First-principles data

Task: estimate the PET-OMat-S (machine-learned potential) result for tetragonal Ge2SeTe [No. 122].
Answer: formation energy 0.07 eV/atom

Task: estimate the GGA-PBEsol result for orthorhombic cesium bismuth fluoride CsBi2F7 [No. 65] (-0.75% uniaxial strain parallel to [001]).
Answer: strain energy 0.438 meV per atom and uniaxial tensile stress (negative in compression) -0.951 GPa

Q: What does r2SCAN meta-GGA give for tetragonal Be2SeTe [No. 122] (remark: without LO-TO splitting)?
A: The highest Γ-point phonon frequency is 568 cm-1.

Task: estimate the r²SCAN+D3(BJ)-ATM result for triclinic Na3InI2Cl4 [No. 2].
Answer: formation energy -1.66 eV/atom

Task: estimate the HSE06+D3(BJ) result for rhombohedral Pt3Te5Se [No. 146].
Answer: formation energy -0.49 eV/atom

Q: What does r²SCAN+D3(BJ)-ATM give for monoclinic calcium lanthanum niobium oxide Ca2LaNbO6 [No. 12]?
A: The atomic volume is 14.2 Å3/atom.

Task: estimate the GGA-PBEsol result for tetragonal Cr-Cu-Pd compound CrCu2Pd [No. 123] (in the unit cell of CrPt2Pd).
Answer: electronic density of states near the Fermi level (within about 0.2 eV) 0.671 states/eV per atom, average Fermi velocity 3.175 10⁵ m/s, electron spin polarization in an energy window around E_F 70.99 % and largest single-site spin moment (m_max) 3.503 Bohr magnetons

Q: What does GGA-PBEsol give for tetragonal Mn-Pd compound Mn5Pd [No. 123] (remark: doubtful)?
A: The lowest zone-center optical phonon frequency (negative if imaginary) is 99.27 cm-1.

Task: estimate the vdW-DF3-opt1 result for Pt2S2SeTe [P1].
Answer: electronic density of states near the Fermi level (within about 0.4 eV) 0.288 states/eV per atom

Q: What does HISS give for Zr3Ti2Ag [P4/mmm]?
A: The calculated electronic band gap is 0.00 eV.

Task: estimate the GGA-PBEsol result for rhombohedral strontium manganese oxide Sr3Mn2O8 [No. 166].
Answer: total magnetic moment per atom 0.31 μB/atom

Q: What does DFT-LDA give for rhombohedral Cs3Sc2AlSb3H3 [No. 146] (remark: doubtful)?
A: The directional harmonic mean hole mass ⟨1/m_h*⟩⁻¹ is 3.093 mₑ.